DFT results

[harmonic transition-state theory on optB88-vdW//rev-vdW-DF2] AlF3* → AlF2* + F* on the Al-terminated Ni2Al3(10-11) surface (remark: the same calculation in rev-vdW-DF2 missed its lab check on barriers): base-10 logarithm of the forward reaction rate constant in s⁻¹ at 200 °C = 4.8, base-10 logarithm of the forward reaction rate constant in s⁻¹ at 300 °C = 6.3, base-10 logarithm of the forward reaction rate constant in s⁻¹ at 400 °C = 7.3, log10 of the site-normalized backward rate constant in s⁻¹ at unit coverages, 300 °C = 9.1, reactive sticking coefficient at 300 °C (log10) = 0.0
[r²SCAN molecular dynamics] adsorbate-free monoclinic HfO2(-111), one impact of a neutral 50 eV Kr atom, impacting along the normal, in-plane distances 0.80 Å from O (1.2 Å below the top) and 1.59 Å from Hf (1.2 Å below the top), at 0 K, when the force on the projectile peaks (remark: one trajectory, not a mean): F_net on the projectile = 38.5 eV/Å, projectile distance to the closest hafnium atom = 1.82 Å, depth of the incident particle beneath the highest host atom (negative when above) = 0.40 Å, projectile kinetic energy E_k = 19.45 eV